monoclinic Lu$_2$MgHfO$_6$ (P2$_1$/c) by r2SCANh → formation energy from the elements -3.6 eV per atom
hexagonal MgW$_2$MoN$_6$ (P6$_3$/mmc) by r2SCAN → formation energy from the elements -0.7 eV per atom
rhombohedral NiMnTe$_3$ (R$\bar{3}$m) by r2SCAN+rVV10 → formation energy from the elements -0.3 eV per atom
rhombohedral ZnMoN$_2$ (R3m) by r2SCAN → formation energy from the elements -0.4 eV per atom